First-principles data

Calculations on CaPdNi$_{3}$B (P6/mmm) with r²SCAN yield a lattice constant a of 5.069 Å and a lattice constant c of 7.041 Å.

With r²SCAN, we obtain for Sb substituting for P (site 2 of 2) in GaBP2 (Pmc21) (1 in 16) a lattice constant a of 3.495 Å, a lattice constant b of 6.228 Å, a lattice constant c of 5.878 Å, a mean distance from the doped site to its 2 nearest neighbours of 2.242 Å and a change in volume per atom of 2.488 %.